When a complex of a carbon-for-oxygen substitution and a nitrogen-for-oxygen substitution (CO–NO) in monoclinic O2Zr in P2_1/c, No. 14 (charge +2, spin 1/2, on the O site with 3 Zr at a mean 2.09 Å and the O site with 3 Zr at a mean 2.09 Å, about C1 symmetry, nucleus: Zr with 6 O at 2.04 to 2.29 Å and 1 C at 2.41 Å, 2.41 Å from the atom with the most spin) is calculated with PBEsol on HSE06 geometries (remark: not checked against measurements), the quadrupole interaction constant eQV_zz/h for zirconium-91 is -31.3 MHz.